According to DD-PBE0 on HSE06 geometries, a native O interstitial (O_i) in c-indium oxide (charge +1, spin 1/2, about C1 symmetry, nucleus: In with 6 O at 2.16 to 2.23 Å, 4.69 Å from the atom with the most spin) (remark: the isotropic part lacks core polarization) has an isotropic ¹¹⁵In hyperfine coupling a of -4.67 MHz and an axial ¹¹⁵In hyperfine coupling b (A∥ = a + 2b) of 0.39 MHz. At the DD-PBE0 on HSE06 geometries level, Ga-site Tc in monoclinic InGaZnO4 [P2/m] (Ga and Zn ordered in rows, charge +3, spin 1/2, about Cs symmetry, nucleus: In with 6 O at 2.11 to 2.37 Å, 3.7 Å from the atom with the most spin, mean of 2 alike) (remark: the isotropic part lacks core polarization) shows an isotropic ¹¹⁵In hyperfine coupling a of 5.97 MHz and an axial ¹¹⁵In hyperfine coupling b (A∥ = a + 2b) of 1.01 MHz.